Simulation summary

DFT (r2SCAN) predicts that a nitrogen atom occupying a selenium lattice site in 2H-Se₂W (space group P6₃/mmc, no. 194) (2H polytype, at the measured lattice, charge 0, C3v symmetry, atom: the defect's N, with 3 W as neighbours) has a largest wavenumber from the one-atom partial Hessian (rest of the lattice frozen) of 575 cm-1, an Einstein wavenumber along the intermediate principal axis (all other atoms fixed) of 574 cm-1 and a lowest vibrational wavenumber from the single-atom partial Hessian (all other atoms frozen) of 567 cm-1.